First-principles data

crystal & system & functional & remark & result \\
\hline
amorphous HfO2 with 6.7 OH per nm² & reaction [C6H4N3]* + Hf(NMe2)4 → NMe2* + [C6H4N3]Hf(NMe2)3* (Hf(NMe2)4 = tetrakis(dimethylamido)hafnium) at a full inhibitor layer of benzotriazole (bound by benzotriazole + OH* → C6H4N3* + H2O; 4.2 per nm²), 1.19 nm² cell & optB88-vdW//r2SCAN+rVV10 & not checked against measurements; a product has no bond to the surface, and might desorb; one patch of a glass that a learned potential made & reaction energy (from the separated reactants to the adsorbed products) -0.74 eV \\
hydroxylated m-ZrO$_{2}$($\bar{1}$11), bridging OH coverage 4.5 nm⁻² & reaction [C4H10O3P]H* + Hf(NMe2)4 → [C4H10O3P]Hf(NMe2)3* + HNMe2 (Hf(NMe2)4 = tetrakis(dimethylamido)hafnium) at a full inhibitor layer of butylphosphonic acid (bound by BuPO3H2 + OH* → PC4H10O3* + H2O; 4.5 per nm²), less one molecule per cell,, at a gas pressure of 10 Pa, in a 1.33 nm² simulation cell & transition-state theory on ωB97M-V//r2SCAN+rVV10 & not checked against measurements; a chelated product may be lower; the reference layer relaxed to a lower form; the top may be a constrained point on the way into the layer; with estimated vibrations & log10 of the reverse rate constant in s⁻¹ (250 °C) -1.2 \\
amorphous SiO$_{2}$ surface bearing 4.1 OH groups per nm² & reaction C2F3O2* + H2O → CF3COOH + OH* at a full inhibitor layer of CF3COOH (bound by CF3COOH + OH* → C2O2F3* + H2O; 3.4 per nm²), slab cell with a surface area of 1.45 nm² & optB88-vdW//r2SCAN+rVV10 & r2SCAN+rVV10 missed its lab check on layers' densities and losses; one patch of a glass that a learned potential made; the slab has a lower form & reaction energy (from the separated reactants to the adsorbed products) -0.47 eV; reaction energy (from the separated reactants to the separated products) 0.49 eV; reaction energy (from the separated reactants to the separated products, with the surface annealed) 0.14 eV; desorption energy of the gaseous product 0.96 eV \\
β-Si3N4(0001) with 6.0 OH and 6.0 NH per nm², carrying the product of O-H* + RuCpEt(CO)2 → O-Ru(C5H5)(CO)2* + C2H6 & reaction Ru(C5H5)(CO)2* + H2 → RuH(C5H5)(CO)2* + H* (with that H on an atom that held the fragment), at a gas pressure of 10 Pa, in a 1.50 nm² simulation cell & transition-state theory on optB88-vdW//r2SCAN+rVV10 & not checked against measurements; the slab has a lower form & Arrhenius activation energy of the reaction from the adsorbed state (250 °C) 1.44 eV; log10 of the rate constant of the reaction from the adsorbed state in s⁻¹ (250 °C) -2.4; log10 of the reaction probability per collision (250 °C) -15.1 \\
disordered RuO2 layer on Ru(0001), with 3.8 OH per nm² (a model of ruthenium's native oxide) & reaction Ru(chd)(CO)3 → C9H7O3Ru* + H* (by C-H scission; Ru(chd)(CO)3 = tricarbonyl(1,3-cyclohexadiene)ruthenium), 1.57 nm² cell, gas at 10 Pa & transition-state theory on rev-vdW-DF2//r2SCAN+rVV10 & this method missed its lab check on sticking probabilities; a lower, reacted state exists; its electronic state is in doubt; one patch of a glass that a learned potential made; with estimated vibrations & log10 of the rate constant of the reaction from the adsorbed state in s⁻¹ (250 °C) 1.9 \\
bare Mo(110) & reaction [C4H11O3Si]H* + MoCl5 → [C4H11O3Si]MoCl4* + HCl at a full inhibitor layer of butyltrihydroxysilane (bound by Si(nBu)(OH)3 → SiC4H11O3* + ½ H2; 5.2 per nm²), 1.54 nm² cell, gas at 10 Pa & transition-state theory on optB88-vdW//r2SCAN+rVV10 & not checked against measurements; a product has no bond to the surface, and might desorb; an unconfirmed saddle; each molecule is taken to wait as the bound ion; the adsorbed precursor is ionized, so this holds only at about one per cell; the reference layer relaxed to a lower form; with estimated vibrations & log10 of the net rate per site in s⁻¹, ignoring competing reactions (250 °C) -3.0; log10 of the net rate per site in s⁻¹, ignoring competing reactions (400 °C) -1.2; log10 of the net rate per site in s⁻¹, ignoring competing reactions (550 °C) -1.1 \\
W(110) (clean surface) & reaction Ta(NtBu)(NMe2)3 → C10H26N4Ta* + H* (by C-H scission; Ta(NtBu)(NMe2)3 = (tert-butylimido)tris(dimethylamido)tantalum) at a full inhibitor layer of aniline (bound by aniline → C6H6N* + ½ H2; 2.7 per nm²), less one molecule per cell,, slab cell with a surface area of 1.48 nm² & r2SCAN+rVV10 & - & reacting C-H distance at the transition state 1.51 Å; reacting H-W distance at the transition state 1.82 Å; reacting C-W distance at the transition state 2.54 Å \\
bare Pt(111) & reaction [C4H7O]* + MoO2Cl2 → Cl* + [C4H7O]MoO2Cl* at a full inhibitor layer of butanal (bound by butanal → C4H7O* + ½ H2; 5.4 per nm²), less one molecule per cell,, 1.67 nm² cell & r2SCAN+rVV10 & not checked against measurements; the reference layer relaxed to a lower form; the top may be a constrained point on the way into the layer & transition-state energy (relative to the separated reactants) -0.14 eV \\
dimerized (100) face of Si$_{0.5}$Ge$_{0.5}$ (2×1 reconstruction, every dimer atom singly H-terminated) & RuO4 adsorbed, at a gas pressure of 10 Pa, in a 1.22 nm² simulation cell & transition-state theory on HSE06-D3(BJ)//r2SCAN+rVV10 & not checked against measurements; a lower, reacted state exists; one random arrangement of the alloy & log10 of the equilibrium fractional coverage by the intact molecule, ignoring reactions (250 °C) -8.0 \\
Ru(0001) (clean surface) & reaction [C8H18O3P]H* + HfCp(NMe2)3 → [C8H18O3P]Hf(C5H5)(NMe2)2* + HNMe2 (HfCp(NMe2)3 = (cyclopentadienyl)tris(dimethylamido)hafnium) at a full inhibitor layer of octylphosphonic acid (bound by OctPO3H2 → PC8H18O3* + ½ H2; 5.7 per nm²), at a gas pressure of 10 Pa, in a 1.57 nm² simulation cell & transition-state theory on rev-vdW-DF2//r2SCAN+rVV10 & not checked against measurements; a lower path may exist; a structure isn't fully relaxed; an inhibitor lifts off the surface, over an unknown barrier; from a constrained structure, not a true saddle; the final products' energy is unknown; with estimated vibrations & log10 of the net rate per site in s⁻¹, ignoring competing reactions (150 °C) -139.5; log10 of the net rate per site in s⁻¹, ignoring competing reactions (250 °C) -114.2; log10 of the net rate per site in s⁻¹, ignoring competing reactions (350 °C) -96.9 \\
amorphous Si$_{2}$N$_{2}$O substrate exposing 1.7 NH$_{2}$, 3.4 OH and 3.4 NH sites per square nanometer & tetrakis(tert-butoxo)hafnium adsorbed, at a gas pressure of 10 Pa, in a 1.18 nm² simulation cell & transition-state theory on ωB97M-V//r2SCAN+rVV10 & not checked against measurements; a lower, reacted state exists; crowded by its periodic images; one patch of a glass that a learned potential made; the slab has a lower form & log10 of the equilibrium fractional coverage by the intact molecule, ignoring reactions (250 °C) -5.1 \\
bare TiN(100) slab & Mo(CO)6 adsorbed on a full inhibitor layer of benzotriazole (bound by benzotriazole → C6H4N3* + ½ H2; 5.0 per nm²), slab cell with a surface area of 1.78 nm² & rev-vdW-DF2//r2SCAN+rVV10 & not checked against measurements & molecular adsorption energy (negative if bound) -0.32 eV \\
Si(110), with one H on each top Si atom & reaction RuCp2 → Ru(C5H5)* + C5H5* (opening one of the surface's Si-Si bonds; RuCp2 = bis(cyclopentadienyl)ruthenium), 1.25 nm² cell & rev-vdW-DF2//r2SCAN+rVV10 & r2SCAN+rVV10 missed its lab check on barriers; from a constrained structure, not a true saddle & activation barrier (from the adsorbed state) 3.22 eV; transition-state energy (relative to the separated reactants) 2.82 eV \\
4H-SiC(0001) slab with every top-layer silicon atom terminated by one OH group & reaction O-H* + HfCp(NMe2)3 → O-Hf(C5H5)(NMe2)2* + HNMe2 (HfCp(NMe2)3 = (cyclopentadienyl)tris(dimethylamido)hafnium), at a gas pressure of 10 Pa, in a 0.98 nm² simulation cell & transition-state theory on r2SCAN+rVV10 & this method missed its lab check on sticking probabilities; a higher saddle may lie on the way; on the hexagonally stacked one of this polytype's two terraces & Arrhenius activation energy of the reaction from the adsorbed state (250 °C) 0.13 eV; log10 of the prefactor of the reaction from the adsorbed state in s⁻¹ (250 °C) 11.5; log10 of the rate constant of the reaction from the adsorbed state in s⁻¹ (250 °C) 10.2; log10 of the reaction probability per collision (250 °C) -2.6 \\
AlN(0001), with NH2 on three in four of the top Al atoms and NH3 on the rest, carrying the product of N-H* + MoO2Br2 → N-MoO2Br* + HBr & H2 adsorbed, 1.00 nm² cell & ωB97M-V//r2SCAN+rVV10 & not checked against measurements; the polar slab has an unscreened field; the precursor's own reaction is doubtful & molecular adsorption energy (negative if bound) -0.09 eV \\
Cu(111) (clean surface) & reaction [C8H17O3P]H* + HfCl4 → [C8H17O3P]HfCl3* + HCl at a full inhibitor layer of octylphosphonic acid (bound by OctPO3H2 → PC8H18O3* + ½ H2; 5.4 per nm²), less one molecule per cell,, at a gas pressure of 10 Pa, in a 1.48 nm² simulation cell & transition-state theory on r2SCAN+rVV10 & not checked against measurements; from a constrained structure, not a true saddle; the reference layer relaxed to a lower form; the separated products may be too high; the top may be a constrained point on the way into the layer; with estimated vibrations & log10 of the net rate per site in s⁻¹, ignoring competing reactions (150 °C) -10.4; log10 of the net rate per site in s⁻¹, ignoring competing reactions (250 °C) -8.6; log10 of the net rate per site in s⁻¹, ignoring competing reactions (350 °C) -7.3 \\